Computed values

We ran DFT-r2SCAN on a neutral O vacancy defect (site 6 of 8) in monoclinic Mg₃Al₂GeO₈ (Cm, no. 8) (28-atom supercell, elemental reference states) and found that its ΔEf is 7.1 eV.
We ran DFT-HSE06 on a neutral O interstitial in AgIn4AlSe8 (P-42m) (28-atom cell, from the pure elements) (remark: doubtful: it includes the strain energy of another functional's geometry) and found that its ΔEf is -0.9 eV.